{"compound": "NbVC", "space_group": "Pnma", "system": "(010) face, 8.9 Å slab", "method": "PBEsol", "E_vac − E_F [eV]": 3.54}
{"compound": "Ir2Pt2Ni3", "space_group": "C2/m", "method": "r²SCAN", "average volume per atom [Å3/atom]": 13.2}
{"compound": "Ag5Cu4", "space_group": "P-3m1", "method": "TM", "D(E) averaged from about 0.4 eV below to about 0.4 eV above E_F [states/eV per atom]": 0.293}
{"compound": "Cu7Al3", "space_group": "C2/m", "system": "(100) face, 6.4 Å slab", "method": "HISS", "remark": "doubtful: it includes the strain energy of another functional's geometry", "E_surf [J/m^2]": 1.74}
{"compound": "Y3Co7Si2", "space_group": "C2/m", "system": "Al_Si defect, sublattice concentration 1/6", "method": "MACE-MPA-0 (machine-learned potential)", "ΔE_sub [eV]": 0.83}
{"compound": "YSc2", "space_group": "P-3m1", "method": "r2SCAN+D3(BJ)", "D(E) averaged from about 0.4 eV below to about 0.4 eV above E_F [states/eV per atom]": 1.628}
{"compound": "Ba4SbS2", "space_group": "Cmcm", "system": "(110) face, 8.9 Å slab", "method": "PBEsol", "IP [eV]": 1.79}
{"compound": "La2Au3AgAl4", "space_group": "C222", "system": "In_Al defect (site 2 of 3), sublattice concentration 1/12", "method": "BEEF-vdW", "D(E) averaged from about 0.4 eV below to about 0.4 eV above E_F [states/eV per atom]": 0.562}
{"compound": "Y2Ge3N4O3", "space_group": "P-421m", "system": "(100) surface, 11.7 Å film", "method": "PBEsol", "E_surf [J/m^2]": 1.76}
{"compound": "TiF", "space_group": "R-3m", "system": "sheet, 1 layer", "method": "HISS", "E_vac − E_F [eV]": 3.77}
{"compound": "GdMnO3", "space_group": "Pnma", "system": "(001) face, 10.6 Å slab", "method": "PBEsol+DMFT", "remark": "not the ground state", "largest persistent d-electron local moment in the paramagnet [μB]": 3.876, "maximum equal-time d-shell moment [μB]": 3.969}
{"compound": "cubic double perovskite Sr2AlTaO6", "system": "Se_Ta defect, sublattice concentration 1/4", "method": "HSE06", "computed max. energy gap near E_F [eV]": 2.342, "computed HOMO-LUMO gap [eV]": 1.117, "total spin magnetic moment of the cell [μB]": 1, "largest atomic spin magnetic moment [μB]": 0.175}
{"compound": "Mg4Pt2Ga3", "system": "film, in (100) orientation,, about 14 Å thick, orientation given in the ordered crystal's axes, with aluminum in place of the outermost magnesium", "method": "PBEsol", "D(E) averaged from about 0.2 eV below to about 0.2 eV above E_F [states/eV per atom]": 0.351}
{"compound": "AgZn2Ga", "space_group": "P4/mmm", "system": "(110) face, 7.2 Å slab", "method": "HISS", "E_vac − E_F [eV]": 4.46}
{"compound": "Ti3MoRh2", "space_group": "P4/mmm", "system": "(110) face, 6.6 Å slab", "method": "HSE06", "computed VBM–CBM gap [eV]": 0.00}
{"compound": "Cs2SiH6", "space_group": "Fm-3m", "system": "(110) face, 5.9 Å slab", "method": "HSE06", "electron affinity (EA) [eV]": 1.52}
{"compound": "Mg3CdZn2Se6", "space_group": "Cm", "method": "HSE06", "computed max. energy gap near E_F [eV]": 2.541, "computed HOMO-LUMO gap [eV]": 2.541}
{"compound": "FrICl2", "space_group": "R-3m", "system": "(10-10) face, 10.9 Å slab", "method": "LAK", "IP [eV]": 6.12}
{"compound": "SrLaAs2O8", "space_group": "I-4", "system": "Pb_As defect (site 1 of 2), sublattice concentration 1/4", "method": "OFR2", "remark": "doubtful: it includes the strain energy of another functional's geometry", "ΔE_sub [eV]": 4.26}
{"compound": "In4Al3P3As4", "space_group": "Cm", "system": "Si_Al defect (site 2 of 3), sublattice concentration 1/9", "method": "SevenNet-0 (machine-learned potential)", "ΔE_sub [eV]": 1.16}
{"compound": "SrCa4Mg", "space_group": "P4/mmm", "system": "(110) face, 8.5 Å slab", "method": "r2SCAN+SOC", "E_vac − E_F [eV]": 2.80}
{"compound": "Rb2MgClBr3", "space_group": "Immm", "system": "(100) face, 7.5 Å slab", "method": "HSE12+SOC", "remark": "doubtful: it includes the strain energy of another functional's geometry", "E_surf [J/m^2]": 0.19}
{"compound": "ZrTa2WC4", "space_group": "C2/m", "method": "HSE06", "ΔE_f [eV per atom]": -0.58}
{"compound": "Cu3Al", "space_group": "P3m1", "system": "(11-20) face, 5.3 Å slab", "method": "PBEsol", "computed VBM–CBM gap [eV]": 0.00}